CCSD(T)//ωB97X-D3(BJ) predicts that the gas-phase DEA reaction TiCl(NH<sub>2</sub>)<sub>3</sub> + e⁻ → Ti(NH<sub>2</sub>)<sub>3</sub> + Cl⁻ (remark: not checked against measurements; some of this molecule's thresholds have a large triples correction) has a thermochemical threshold energy at 0 K of 1.11 eV.

CCSD(T)//ωB97X-D3(BJ) gives the gas-phase dissociative ionization e⁻ + Si2HCl5 → SiCl3SiHCl + Cl⁺ + 2 e⁻ (parent molecule: pentachlorodisilane) (remark: not checked against measurements) a thermochemical threshold energy at 0 K of 17.49 eV.

B2GP-PLYP-D3(BJ)//ωB97X-D3(BJ) gives dissociative ionization of gas-phase ZrO(OH)<sub>2</sub> by electron impact to give Zr(OH)<sub>2</sub>⁺ + O + 2e⁻ (remark: not checked against measurements) a thermochemical threshold energy at 0 K of 13.71 eV.

B2GP-PLYP-D3(BJ)//ωB97X-D3(BJ) predicts that the gas-phase dissociative electron attachment e⁻ + guan → (CH3)2NC(N)NCH(CH3)2 + iPr⁻ (parent molecule: the neutral radical of the N,N'-diisopropyl-2-dimethylamidoguanidinato ligand) (remark: not checked against measurements) has a thermochemical threshold energy at 0 K of 3.37 eV.

CCSD(T)//ωB97X-D3(BJ) gives the dipolar dissociation (DD) channel e⁻ + SiCl<sub>3</sub>(NH<sub>3</sub>) → Cl⁻ + [SiCl<sub>2</sub>(NH<sub>3</sub>)]⁺ + e⁻ (gas phase) (remark: not checked against measurements) a thermochemical threshold energy at 0 K of 6.47 eV.

PBE0-D3(BJ)//ωB97X-D3(BJ) predicts that the gas-phase ion-pair formation e⁻ + SiHMe3 → SiMe3⁺ + H⁻ + e⁻ (remark: not checked against measurements) has a thermochemical threshold energy at 0 K of 9.45 eV.

PBE0-D3(BJ)//ωB97X-D3(BJ) gives the process CClBr(g) + e⁻ → CCl(g) + Br⁺(g) + 2e⁻ a thermochemical threshold energy at 0 K of 14.43 eV.

PBE0-D3(BJ)//ωB97X-D3(BJ) gives the gas-phase dissociative ionization e⁻ + YCl3(SMe2) → YCl3⁺ + Me2S + 2 e⁻ (remark: not checked against measurements) a thermochemical threshold energy at 0 K of 11.70 eV.

r²SCAN-D4//ωB97X-D3(BJ) predicts that the ionizing electron–Zr(OH) collision yielding OH⁺ + Zr + 2e in the gas phase (remark: not checked against measurements; an atom's spin-orbit lowering may be too small) has a thermochemical threshold energy at 0 K of 18.18 eV.

PBE0-D3(BJ)//ωB97X-D3(BJ) predicts that the gas-phase ion-pair formation e⁻ + InMe2(SiCl3) → InMe(SiCl3)⁺ + CH3⁻ + e⁻ (remark: not checked against measurements) has a thermochemical threshold energy at 0 K of 8.97 eV.

PBE0-D3(BJ)//ωB97X-D3(BJ) predicts that the gas-phase dissociative electron attachment e⁻ + Si(vinyl)F3 → Si(vinyl)F2⁻ + F (remark: not checked against measurements) has a thermochemical threshold energy at 0 K of 5.10 eV.

PBE0-D3(BJ)//ωB97X-D3(BJ) predicts that the gas-phase dissociative ionization e⁻ + TaH → Ta⁺ + H + 2 e⁻ (remark: not checked against measurements; includes a large, rough spin-orbit shift; a ground state's spin is unsure; an atom's spin-orbit lowering may be too small) has a thermochemical threshold energy at 0 K of 9.71 eV.

CCSD(T)//ωB97X-D3(BJ) gives the dipolar dissociation (DD) of an isolated SiCl<sub>3</sub>(NSi<sub>2</sub>H<sub>6</sub>) molecule by electron impact to give SiCl<sub>3</sub>⁻ and isomerized NSi<sub>2</sub>H<sub>6</sub>⁺ (remark: not checked against measurements) a thermochemical threshold energy at 0 K of 7.90 eV.

CCSD(T)//ωB97X-D3(BJ) predicts that the gas-phase DI process e⁻ + HOCH<sub>2</sub>CH<sub>2</sub>OH → CH<sub>2</sub>CH<sub>2</sub>OH⁺ + OH + 2e⁻ accompanied by isomerization of the fragment ion (parent molecule: ethylene glycol) has a thermochemical threshold energy at 0 K of 10.46 eV.

PBE0-D3(BJ)//ωB97X-D3(BJ) gives the gas-phase dissociative electron attachment e⁻ + HfCp2(NH2)2 → HfCp2(NH2) + NH2⁻ (remark: not checked against measurements) a thermochemical threshold energy at 0 K of 3.03 eV.

CCSD(T)//ωB97X-D3(BJ) predicts that the gas-phase dissociative electron attachment e⁻ + Al(OEt)2 → Al(OEt) + OEt⁻ (remark: not checked against measurements) has a thermochemical threshold energy at 0 K of 1.08 eV.

B2GP-PLYP-D3(BJ)//ωB97X-D3(BJ) predicts that dissociative electron capture by gaseous TeH(CF<sub>3</sub>) to form the TeH⁻ anion and neutral CF<sub>3</sub> (remark: not checked against measurements) has a thermochemical threshold energy at 0 K of 0.14 eV.

r²SCAN-D4//ωB97X-D3(BJ) gives the gas-phase ion-pair formation e⁻ + SiMe2(nBu) → SiMe(nBu)⁺ + CH3⁻ + e⁻ (remark: not checked against measurements) a thermochemical threshold energy at 0 K of 9.72 eV.

CCSD(T)//ωB97X-D3(BJ) predicts that the gas-phase dissociative ionization e⁻ + TiEtCl2 → TiEtCl⁺ + Cl + 2 e⁻ (remark: not checked against measurements) has a thermochemical threshold energy at 0 K of 11.75 eV.

PBE0-D3(BJ)//ωB97X-D3(BJ) predicts that electron ionization of gaseous ZrH with loss of a neutral hydrogen atom to leave Zr⁺ + 2e⁻ (remark: not checked against measurements; a ground state's spin is unsure; an atom's spin-orbit lowering may be too small) has a thermochemical threshold energy at 0 K of 9.13 eV.

B2GP-PLYP-D3(BJ)//ωB97X-D3(BJ) predicts that the P⁺ + NH<sub>2</sub> + 2e⁻ product channel in the electron ionization of gas-phase P(NH<sub>2</sub>) (remark: not checked against measurements; a ground state's spin is unsure) has a thermochemical threshold energy at 0 K of 13.42 eV.

PBE0-D3(BJ)//ωB97X-D3(BJ) gives the gas-phase dissociative ionization e⁻ + AlMe(NMe2) → AlMe + NMe2⁺ + 2 e⁻ (remark: not checked against measurements; a ground state's spin is unsure; the ion is taken intact, though it has a lower isomer) a thermochemical threshold energy at 0 K of 11.09 eV.

CCSD(T)//ωB97X-D3(BJ) gives the dipolar dissociation (DD) channel e⁻ + IF<sub>6</sub> → F⁻ + [IF<sub>5</sub>]⁺ + e⁻ (gas phase) (remark: not checked against measurements) a thermochemical threshold energy at 0 K of 10.15 eV.

ωB97M-V//ωB97X-D3(BJ) predicts that the gas-phase dissociative electron attachment e⁻ + ScCl2(OEt) → ScCl2⁻ + OEt (remark: not checked against measurements; unsure, as CCSD(T) disagrees; a structure keeps a stray imaginary mode) has a thermochemical threshold energy at 0 K of 3.39 eV.

CCSD(T)//ωB97X-D3(BJ) predicts that the gas-phase dissociative ionization e⁻ + Re(OMe) → Re⁺ + OCH3 + 2 e⁻ (remark: not checked against measurements) has a thermochemical threshold energy at 0 K of 10.43 eV.

r²SCAN-D4//ωB97X-D3(BJ) gives the gas-phase DEA reaction AsClBr2 + e⁻ → AsBr2⁻ + Cl (remark: not checked against measurements; a ground state's spin is unsure) a thermochemical threshold energy at 0 K of 1.37 eV.

ωB97M-V//ωB97X-D3(BJ) gives the process H<sub>2</sub>SO<sub>4</sub>(g) + e⁻ → HOSO<sub>3</sub>(g) + H⁺(g) + 2e⁻ (parent molecule: sulfuric acid) (remark: not checked against measurements) a thermochemical threshold energy at 0 K of 18.11 eV.

r²SCAN-D4//ωB97X-D3(BJ) predicts that the gas-phase DEA reaction MoOClI + e⁻ → MoOCl⁻ + I (remark: not checked against measurements; a ground state's spin is unsure) has a thermochemical threshold energy at 0 K of 1.86 eV.

ωB97M-V//ωB97X-D3(BJ) gives the gas-phase DEA reaction SO<sub>2</sub>(OH) + e⁻ → SO(OH)⁻ + O (remark: not checked against measurements) a thermochemical threshold energy at 0 K of 2.70 eV.

r²SCAN-D4//ωB97X-D3(BJ) gives the gas-phase dissociative ionization e⁻ + InH2(NMe3) → InH(NMe3)⁺ + H + 2 e⁻ (remark: not checked against measurements) a thermochemical threshold energy at 0 K of 8.34 eV.

B2GP-PLYP-D3(BJ)//ωB97X-D3(BJ) predicts that the gas-phase DEA reaction GaH<sub>2</sub>Br + e⁻ → GaHBr⁻ + H (remark: not checked against measurements) has a thermochemical threshold energy at 0 K of 1.23 eV.

ωB97M-V//ωB97X-D3(BJ) gives dissociative ionization of gas-phase FeF(CO)<sub>3</sub> by electron impact to give Fe(CO)<sub>3</sub>⁺ + F + 2e⁻ (remark: not checked against measurements; a ground state's spin is unsure) a thermochemical threshold energy at 0 K of 11.30 eV.